Computed values

compound; symmetry; theory; volume-normalized absorption cross section of a small nanosphere in water (400–700 nm) [μm²/μm³]; volume-normalized absorption cross section of a small nanosphere in water (700–1350 nm) [μm²/μm³]
Ba3LaAu2Ga6; P6/mmm; r²SCAN; 24; 6.7
YbPtIn; P-62m; r²SCAN; 22; 5.5
Zr3PSe3; P21/m; r²SCAN; 19; 7.8
hcp Li; P63/mmc; r²SCAN; 70; 2.0